Simulation summary

| Formula | Space group | Case | Method | Remark | Result |
|---|---|---|---|---|---|
| perovskite SrZrO3 with 1 Ga for Zr and 1 F for O in 8 formula units | - | lowest arrangement found, stress-free, space group P1, pseudocubic axes a ≤ b ≤ c, single domain at 0 K and fixed strain | DFT (LDA) | the same calculation in r2SCAN+rVV10 missed its lab check; the cell is polar, so this may be a frozen ferroelectric's response | orientationally averaged static dielectric constant 30.2; total (electronic + ionic) dielectric constant along a 28.2; total (electronic + ionic) dielectric constant along b 28.3; static permittivity parallel to the c axis 34.0 |
| amorphous multicomponent oxide with In, Ga and Zn cations in a mole ratio of 5:1:3 | - | O atom (bonded to 1 In and 2 Ga at 1.86 to 2.17 Å), no defects, quench #6 | HSE06 on r2SCAN geometries | such values missed their lab check; a learned potential made the glass | oxygen-17 quadrupolar coupling C_Q 6.45 MHz |
| CH<sub>3</sub>CH<sub>2</sub>OH* decomposition to CH<sub>3</sub>CH<sub>2</sub>O* + H* over Mo(110) in the presence of coadsorbed ethylcyclopentadienyl (EtCp) at 2.3 nm⁻² | - | periodic surface cell of 1.75 square nanometres | harmonic transition-state theory on r2SCAN+rVV10//rev-vdW-DF2 | the same calculation in rev-vdW-DF2 missed its lab check on clean surfaces' barriers | lg(k<sub>fwd</sub>/s⁻¹) at 200 °C 11.4; lg(k<sub>fwd</sub>/s⁻¹) at 300 °C 11.4; lg(k<sub>fwd</sub>/s⁻¹) at 400 °C 11.5; log10(k<sub>rev</sub>/s⁻¹) at 300 °C, per site at unit coverages -4.8 |
| H abstraction from the hfac ligand, Rh(hfac)(CO)<sub>2</sub>* → Rh(CF<sub>3</sub>C(O)CC(CF<sub>3</sub>)O)(CO)<sub>2</sub>* + H*, on Al-covered Rh(211) (5.6 nm⁻²) | - | 1.78 nm² cell, hfac: hexafluoroacetylacetonate | r2SCAN+rVV10//rev-vdW-DF2 | the same calculation in rev-vdW-DF2 missed its lab check on clean surfaces' barriers; it may split as it lands; the barrier may be too low, as DFT didn't follow the whole path; the slab's lower magnetic state isn't used | E<sub>a</sub> from the adsorbed reactant 2.16 eV |
| V_Ga near the interface of Si<sub>3</sub>N<sub>4</sub> on the polar faces of Al<sub>0.25</sub>Ga<sub>0.75</sub>N | - | d = 0.7 Å from interface 1 on the Al<sub>0.25</sub>Ga<sub>0.75</sub>N side, metal-polar Al<sub>0.25</sub>Ga<sub>0.75</sub>N (0001) contacting Si<sub>3</sub>N<sub>4</sub>, 4×N coordination | TASK | one site in one model; includes a wider rearrangement of the stack; not converged with the cell's size; the same calculation in HSE06 missed its lab check | effective correlation energy U_eff at charge state +3 0.98 eV; effective correlation energy U_eff at charge state +2 -0.44 eV |
| cubic magnesium monoxide | Fm-3m, no. 225 | magnesium recoil atom, E<sub>recoil</sub> = 74 eV, single run, T = 0 K, N = 184 atoms, CN = 6 (O), PKA direction [-1 0.09 0.76], 37° off the PKA→O bond vector, impact parameter b = 0.5 Å to Mg 2.9 Å ahead | r2SCAN molecular dynamics | - | time at which the potential energy reaches its maximum 42.9 fs; displacement of the primary knock-on atom from its lattice site at maximum potential energy 2.83 Å; minimum Mg–Mg pair separation r<sub>min</sub> attained in the simulation box 1.07 Å; closest approach between any magnesium atom and any oxygen atom in the cell 1.27 Å; minimum O–O pair separation r<sub>min</sub> attained in the simulation box 1.85 Å |
| Q³ α-cristobalite SiO<sub>2</sub>(101) surface (4.9 SiOH nm⁻²) | - | band of the bend of OH bonded to Si (the higher in wavenumber of 2 such; one mode per cell) at the reacting site after the step O-SiMe3* + ZnEt2 → O-ZnEt* + SiMe3Et (earlier: SiMe3(NMe2) binds at O-H and loses NMe2 as HNMe2), slab model with a cell area of 1.6 nm² | rev-vdW-DF2 | not checked against measurements; the product may have lower forms | I<sub>IR</sub> per cell (E ⊥ surface) 16 km/mol |
| monoclinic HfO<sub>2</sub>(-111) hydroxylated to 2.3 bridged and 2.3 terminal OH groups/nm² | - | C atom (bonded to O and Co, and to O of the surface) of intact adsorbed Co(CO)3(NO), surface concentration Γ = 0.76 nm⁻² | PBEsol ΔSCF on r2SCAN+rVV10 geometries | not checked against measurements; a bond of the surface opens; less sure, as electrons probably drifted into a level that the hole pulls down | XPS chemical shift of C 1s vs. C bonded to O and Co in the free Co(CO)<sub>3</sub>(NO) molecule -1.48 eV |
| MgAl2O4 spinel | Fd-3m | interstitial Ta | hybrid DFT (HSE06) | a lower state may be missing; spin-orbit coupling matters here, and is left out; less sure for a partly filled d or f shell; the host's gap may be too narrow; this method missed its lab check | trap level E<sub>t</sub> − E<sub>v</sub> (+/0) 6.08 eV; donor ionization energy (+/0) 1.10 eV; acceptor ionization energy (0/−) 6.77 eV; trap depth E<sub>c</sub> − E<sub>t</sub> (0/−) 0.41 eV |
| TiSi2 | Fddd | randomly placed Al atoms on Si sites, 11.9 per 100 lattice sites, or 18% of the Si sites | LDA on PBEsol geometries | - | DOS at E<sub>F</sub> 0.50 states/(eV atom) |
| SiH<sub>2</sub>Cl<sub>2</sub>(ads) → SiHCl<sub>2</sub>(ads) + H(ads) on iPr-dad-precovered (0.6 nm⁻²) Ni/Si-terminated NiSi(111) | - | 1.54 nm² cell, iPr-dad: 1,4-diisopropyl-1,4-diazabutadiene | harmonic transition-state theory on r2SCAN+rVV10//rev-vdW-DF2 | the same calculation in rev-vdW-DF2 missed its lab check on clean surfaces' barriers | lg(k<sub>fwd</sub>/s⁻¹) at 200 °C 8.3; lg(k<sub>fwd</sub>/s⁻¹) at 300 °C 8.9; lg(k<sub>fwd</sub>/s⁻¹) at 400 °C 9.3; log10(k<sub>rev</sub>/s⁻¹) at 300 °C, per site at unit coverages -4.4; decadic logarithm of the reactive sticking coefficient at 300 °C in the absence of blocking by the layer -2.9 |
| S at an O vacancy near the interface of SiO<sub>2</sub> with the polar faces of 4H-SiC | - | 0.9 Å deep in amorphous SiO<sub>2</sub> measured from interface 1, SiO<sub>2</sub> on the (0001) Si face of 4H-SiC | HISS | one site in one model; one charge is only metastable; the same calculation in HSE06 missed its lab check | ε(+1/0) − E<sub>VBM</sub>, 4H-SiC -0.12 eV |
| Ga-Zn-O in the amorphous phase (Ga:Zn at. ratio 1:2) | - | Zn atom (bonded to 4 O; to 5 O without the defect; 2.38 Å from the defect) at an O vacancy (charge 0; the missing O was bonded to 1 Ga and 3 Zn; nearest metals Zn at 1.4 Å, Ga at 1.7 Å, Zn at 1.9 Å, Zn at 2.4 Å and Zn at 3.4 Å) | DFT (r2SCAN) | not checked against measurements; a learned potential made the glass; with the core hole its sign may differ | ΔE<sub>B</sub>(Zn 1s, initial state) with respect to the pristine-film Zn average 0.07 eV; initial-state chemical shift of the Zn 1s XPS binding energy from the same atom's defect-free value 0.59 eV |
| splitting of the Si–Si bond of the Si model cluster SiH<sub>3</sub>-SiH<sub>3</sub> on reaction with the HF<sub>2</sub>⁻ anion under aqueous conditions | - | no extra explicit H2O, [etchant] = 1 M, associative mechanism | r2SCAN-D4/SMD//B3LYP-D4 | this method missed its lab check; B3LYP-D4 and ωB97M-V disagree, so the saddle may be misplaced; with so few waters the barrier may be far off | ΔG‡ at 25 °C (maximum rise in G from the reactants or any prior minimum) 72.3 kJ/mol; log₁₀(k<sub>TST</sub>/s⁻¹) per bond (25 °C, [etchant] = 1 M) 0.1 |
| P-4m2 phase of GaAlAs<sub>2</sub> in which oxygen substitutes for 6.25% of the arsenic atoms (1.4×10²¹ dopants per cm³) | - | ordered alloy, periodic array of neutral dopants, at the undoped r2SCAN lattice, site symmetry mm2, no spin-orbit coupling | LAK on r2SCAN geometries | not checked against measurements; another form is close in energy, and other methods may prefer it; one dopant per cell can't show mixed charge states | host-band free-carrier density normalised to the dopant density 0.00 |
| amorphous In-Zn oxide (In:Zn = 1:5) | - | O atom (bonded to 1 In and 3 Zn at 2.02 to 2.23 Å), defect-free, quenched sample 3 | DFT (r2SCAN) | such values missed their lab check; a learned potential made the glass | oxygen-17 quadrupolar coupling C_Q 2.63 MHz; asymmetry parameter of the nuclear quadrupole interaction 0.86 |
| bare (100)-oriented germanium surface with asymmetric dimers in a primitive (2×2) pattern | - | N atom (in C6H18N3Sn; bonded to 2 C and Sn) of reacted Sn(NMe2)4 (split into C6H18N3Sn (on Ge) and C2H6N (on Ge)), surface concentration Γ = 0.78 nm⁻² | r2SCAN on r2SCAN+rVV10 geometries | other products may be lower | net Bader charge of the nitrogen atom in the ground state -1.32 e; N Bader charge (core-hole state, incl. hole charge) -1.21 e; increase in the adsorbate's Bader electron population with the core hole (an overestimate of the charge transfer) 0.24 |
| In-Zn-O in the amorphous phase (In:Zn at. ratio 5:1) | - | O atom (neighbours In at 2.10 Å (which has 5 O), In at 2.17 Å (6 O), In at 2.24 Å (6 O), In at 2.26 Å (6 O)), no defects, quench #4 | HSE06 ΔSCF on r2SCAN geometries | not checked against measurements; a learned potential made the glass | core-electron binding energy shift ΔCEBE of O 1s from the O mean in the defect-free film 0.02 eV |
| hafnium zirconate | Pc, no. 7 | complex of Ti incorporated on the Hf sublattice and Sc incorporated on the Hf sublattice (Ti<sub>Hf</sub>–Sc<sub>Hf</sub>), polar orthorhombic phase, Hf and Zr in alternate (001) planes, charge 0, spin 1/2, about C1 symmetry, nucleus: Zr with 7 O at 2.02 to 2.29 Å, 2.28 Å from the atom with the most spin | PBEsol on HSE06 geometries | hardly checked against measurements for such a metal; a lower, rearranged state exists; the isotropic part is numerically unsure by about 3 MHz; the isotropic part lacks core polarization | a<sub>iso</sub>(⁹¹Zr) 5.36 MHz |
| 4H-SiC | P63mc | Si on C's site next to interstitial H, on the quasi-cubic site of C, net spin 1 μB at charge 0 and 0 μB at charge -1, in a metastable form at charge 0 | DD-r2SCAN + one-dimensional multiphonon theory with HSE06 coupling | one charge is never the lowest (negative U); other routes probably dominate; such values missed their lab check badly, and real capture can be far faster | direct nonradiative multiphonon electron capture cross section at T = 300 K, initial charge state 0 2.7e-24 cm²; direct multiphonon hole capture cross-section at 300 K, charge state -1 1.1e-21 cm² |
| In-Ga-O in the amorphous phase (In:Ga at. ratio 1:1) | - | O atom (bonded to 3 Ga; 2.84 Å from the defect) at an O vacancy (charge 0; the missing O was bonded to 1 In and 2 Ga; nearest metals In at 1.3 Å, Ga at 1.6 Å, In at 3.5 Å, Ga at 3.5 Å and Ga at 3.5 Å) | DFT (r2SCAN) | such values missed their lab check; a learned potential made the glass; includes a lasting rearrangement of the glass | oxygen-17 quadrupolar coupling C_Q 5.75 MHz; asymmetry parameter of the nuclear quadrupole interaction 0.27 |
| rutile TiO<sub>2</sub> supercell of 16 formula units containing 1 titanium vacancy and 2 W substituting for Ti | - | lowest-energy supercell configuration found, free of stress, orthorhombic Fmm2 | DFT (PBEsol) | not checked against measurements | calculated energy gap 1.93 eV |
| bilayer of ZrSSe (S-Zr-Se from the bottom) in AbC AbC stacking | - | stacking order: bottom → top, anions: uppercase | rev-vdW-DF2 | not checked against measurements | VBM relative to the vacuum level above -6.000 eV; CBM vs. vacuum (top surface) -5.434 eV |
| the gas-phase ligand exchange Cu(dmap)2 + AlH(CH3)2 → CuH(dmap) + Al(dmap)(CH3)2 | - | dmap: 1-dimethylamino-2-propoxide | ωB97X-D3(BJ) | - | Δ<sub>r</sub>S(298 K, 1 bar) 7.0 J/(mol K); ΔZPE of reaction 5.6 kJ/mol |